DFT results

Formula, Space group, Functional, Average nearest-neighbor distance at the 5-coordinate Se site [angstrom]
YAgSe2, C2, r2SCAN meta-GGA, 2.812